DFT results

Ca3Zn9InGa2 (Fmm2, No. 42)
functional: GGA-PBEsol
formation energy: -0.3 eV atom⁻¹

HfS2Br2 (C2/m, No. 12)
functional: LDA
remark: doubtful: it includes the strain energy of another functional's geometry
formation energy: -1.4 eV atom⁻¹

PbCdSe2 (P63mc, No. 186)
functional: r²SCAN
formation energy: -0.6 eV atom⁻¹

RuPt3 (P4/mmm, No. 123)
functional: GGA-PBEsol
formation energy: 0.0 eV atom⁻¹

HfZrMoS6 (P312)
functional: SCAN+rVV10
formation energy: -1.4 eV atom⁻¹

InGaAl8As4Sb6 (Pm, No. 6)
functional: GGA-PBEsol
formation energy: -0.2 eV atom⁻¹

Co3PdZr2Si4 (C222, No. 21)
functional: TPSS
remark: doubtful: it includes the strain energy of another functional's geometry
formation energy: -0.8 eV atom⁻¹

HfTe3Se (Ama2, No. 40)
functional: r²SCAN
formation energy: -0.6 eV atom⁻¹

Li2Cu2TiS4 (I-42m, No. 121)
functional: HSE
formation energy: -1.2 eV atom⁻¹

Au2In3 (P63/mmc, No. 194)
functional: mBEEF
formation energy: -0.4 eV atom⁻¹

BaSrAu4Al2Sn2 (Imma, No. 74)
functional: SOGGA11
formation energy: -0.7 eV atom⁻¹

Pt5Ag4 (I4/mmm, No. 139)
functional: SevenNet-0 (machine-learned potential)
formation energy: 0.0 eV atom⁻¹

Tl3ClBr2 (Immm)
functional: GGA-PBEsol
formation energy: -0.9 eV atom⁻¹

Y3Pd2Al7 (R-3m, No. 166)
functional: GGA-PBEsol
formation energy: -0.7 eV atom⁻¹

Hf2ZrPd4As4 (I-42m, No. 121)
functional: r²SCAN
formation energy: -0.8 eV atom⁻¹

DyCd2 (P6/mmm)
functional: BEEF-vdW
remark: doubtful: it includes the strain energy of another functional's geometry
formation energy: -0.3 eV atom⁻¹